DFT results

compound & symmetry & system & functional & remark & result \\
\hline
Sc2Co5IrB4 & Cmmm & - & HSE06 & - & polycrystalline transverse sound velocity 4.337 km s⁻¹; Debye temperature from elastic constants 655.1 K \\
AgAuC$_{2}$Ir$_{2}$Y$_{4}$ & I4/mmm, tetragonal & - & PBEsol & doubtful: the cell and its end members may not have kept one structure & alloy formation enthalpy from the P4/mmm parent compounds Y$_{2}$IrAuC and Y$_{2}$IrAgC -0.900 meV per atom \\
TaCoRh & C2/m & -0.5% biaxial strain in the (001) plane & PBEsol & - & lowest zone-center optical phonon frequency (negative if imaginary) 108.5 cm⁻¹ \\
TiAs2O6F2 & P-3 & - & HSE06+D3 & - & a-axis lattice constant 5.201 Å; c-axis lattice parameter 6.694 Å; D$_{calc}$ 3.512 g/cc; mean nearest-neighbour distance 1.694 Å; mean nearest-neighbour distance of F 1.696 Å \\
SrAgPtSi2 & I-4m2 & - & PBEsol & - & N(E) within ~0.2 eV of E$_{F}$ 0.466 states/eV per atom; polycrystalline shear modulus in the Voigt-Reuss-Hill approximation 49.37 GPa; E$_{VRH}$ 128.0 GPa; elastic stiffness coefficient c$_{11}$ 172.1 GPa; elastic stiffness coefficient c$_{12}$ 53.46 GPa; elastic stiffness coefficient c$_{13}$ 80.72 GPa \\
Se$_{2}$TaTe$_{2}$W & P3m1, trigonal & - & N12-SX & - & computed VBM–CBM gap 0.00 eV \\
PdV$_{3}$ & Cmmm, orthorhombic & - & r2SCAN & - & ΔE$_{f}$ -0.12 eV atom⁻¹ \\
AgCuGa$_{2}$STe$_{3}$ & Cm, monoclinic & +3% biaxial strain in the (001) plane & PBEsol & without LO-TO splitting & highest optical phonon frequency at Γ 297 cm⁻¹ \\
MgTi4SnC2 & P-6m2 & - & r2SCAN & - & ρ$_{ph}$(300 K) in the ab plane 12.67 micro-ohm cm; e-ph resistivity at room temperature (I ∥ c) 97.97 micro-ohm cm; electron-phonon mass enhancement parameter λ 0.171; electron mean free path (EMFP) at room temperature 11.68 nm \\
Ag$_{4}$BrCl$_{3}$ & I-42m, tetragonal & -0.75% uniaxial strain along [001] & PBEsol & - & average volume per atom 26.3 A^3/atom \\
CsLiTe & P-6m2, hexagonal & - & MACE-MPA-0 (machine-learned potential) & - & polycrystalline shear modulus in the Voigt-Reuss-Hill approximation 12.38 GPa; E$_{VRH}$ 29.86 GPa; elastic stiffness coefficient c$_{11}$ 41.16 GPa; elastic stiffness coefficient c$_{12}$ 11.76 GPa; elastic stiffness coefficient c$_{13}$ 6.60 GPa; elastic stiffness coefficient c$_{33}$ 25.50 GPa \\
wolframite-type scandium tantalate & P2/c, monoclinic & +0.75% biaxial strain in the (010) plane & r2SCAN & - & computed direct band gap 4.579 eV \\